| Compound | Space group | Theory | Computed absorption threshold measured from the band-gap energy [eV] | Photon energy at which the direct absorption coefficient reaches 10 μm⁻¹ [eV] | α_dir(589 nm) [per μm] | η_max of an ideal 0.5 μm thick solar cell (direct transitions only) [%] |
|---|---|---|---|---|---|---|
| AsNSrZn₂ | Cmcm | r2SCAN shifted to the HSE06 gap | 0.16 | 1.51 | 30 | 19.7 |
| BaCaMgBi2 | Cmc21 | r2SCAN+rVV10 shifted to the HSE06 gap | 0.67 | 1.96 | 19 | 12.2 |
| ordered Cd₀.₇₅Zn₀.₂₅Te | I-42m | r2SCAN+rVV10 shifted to the HSE06 gap | 0.03 | 2.91 | 3.9 | 26.9 |
| IOU | C2/m | r2SCAN+rVV10 shifted to the HSE06 gap | 0.00 | 2.34 | 6.6 | 22.1 |